Computed values

Compound & Symmetry & Functional & ω_p [eV] & Fermi velocity v_F (rms) [×10⁵ m/s] & ρ_0λ product [×10⁻¹⁶ Ω m²] & Minimum unscreened plasma frequency [eV] & Highest plasma frequency ω_p in any direction [eV] & Electrical resistivity times electron mean free path (ρ·λ) for transport along the best axis [×10⁻¹⁶ Ω m²] \\
\hline
Mg2PtGa3 & P63/mmc & r²SCAN & 5.31 & 9.47 & 17.5 & 5.25 & 5.34 & 16.5 \\
SrScRh6B4 & Pmmm & r²SCAN & 3.21 & 4.17 & 22.2 & 2.81 & 3.81 & 16.0 \\
Sc2W4Ga3C3 & C2/c & r²SCAN & 2.57 & 2.90 & 22.9 & 2.22 & 2.91 & 17.7 \\
Ag5Mn2Cl12 & C2/m & r2SCAN+U & 1.28 & 1.92 & 68.7 & 0.49 & 1.91 & 37.8 \\